Calculated properties

Crystal; Symmetry; System; Functional; Theoretical Eg [eV]
Ga4TeSe2S; -; 2D sheet; PBEsol; 1.40
thortveitite-type Mg2As2O7; C2/m; -; PBE0@PBE; 5.69